SrLa2Se4 (Fd-3m) by HSE06 hybrid DFT → calculated minimum direct band gap 3.16 eV, calculated band gap with SOC 3.05 eV
AlGd3O6 (Cmc2_1) by r2SCAN meta-GGA → modulus of rigidity (G) 64.9 GPa, Young's modulus E 170 GPa, Poisson's ratio σ 0.31, density ρ 7.24 g/cm^3, B 146 GPa, universal anisotropy factor AU 0.26
Zn2Zr6Sc (C2/m) by r2SCAN meta-GGA → Vzz(Sc) -1.83 ×10²¹ V/m², ηQ(Sc) 0.10, magnitude of e²qQ/h at the Sc site 9.71 MHz, highest zero-field quadrupole resonance frequency of the Sc nuclei 2.08 MHz, Vzz(Zn) -2.06 ×10²¹ V/m², ηQ(Zn) 0.10
Co2La2Te (P6_3/mmc) by r2SCAN meta-GGA (remark: metallic, and in good metals electrons carry most of the heat) → ratio of bulk modulus to shear modulus 2.32, longitudinal acoustic velocity 3.99 km/s, transverse wave speed cT 2.09 km/s, mean acoustic wave velocity 2.34 km/s, Debye temperature (ΘD) 236 K, minimum lattice contribution to the thermal conductivity 0.52 W/(m K)
C9H8N2O6 (P-1) by r²SCAN+rVV10 → per-atom electron population of the occupied N(2p) states 2.7, N 2p-band center vs. VBM (occupied states) -7.00 eV
ThCe3Rb4S8 (R-3m) by r²SCAN+rVV10 → modulus of the Ce atomic spin moment with SO coupling 1.03 Bohr magnetons
ZnNi2Ba (Pmma) by r2SCAN meta-GGA → width of the hyperbolic region 0.00 eV, interband ε2 averaged over 800–2500 nm 25
InIr5Mg2B2 (P4/mbm) by r2SCAN meta-GGA → L* value 74, a* -2, color parameter b* 1, CIELAB chroma C* 2
TiLuO3Br (C2/m) by r2SCAN meta-GGA → Ti–O nearest-neighbor distance 1.84 angstrom, Lu–O nearest-neighbor distance 2.13 angstrom, Lu–Br nearest-neighbor distance 2.98 angstrom
BaCuSb (P63/mmc) by r²SCAN+rVV10 → magnitude of e²qQ/h at the Cu site 48.2 MHz, highest zero-field quadrupole resonance frequency of the Cu nuclei 24.1 MHz, Vzz(Sb) -9.50 ×10²¹ V/m², ηQ(Sb) 0.00, magnitude of e²qQ/h at the Sb site 125 MHz, highest zero-field quadrupole resonance frequency of the Sb nuclei 37.4 MHz
Ni2RhTe2 (P21/m) by r2SCAN meta-GGA → density of states at the Fermi level with spin-orbit coupling 0.59 per eV per atom
Pd2Ge (I4/mmm) by r2SCAN meta-GGA → bulk modulus K 153 GPa